{"compound": "freestanding ZrO2 membrane with (011) faces and 8 cation layers, derived from the polar oIII polymorph (Pca2_1)", "system": "unpassivated film, in-plane lattice biaxially strained by -3%, c is the polar axis", "method": "r2SCAN+rVV10", "remark": "not checked against measurements", "energy of the equally strained crystal that it was cut from relative to the bulk monoclinic (P21/c) phase without strain [meV per cation]": 107.6}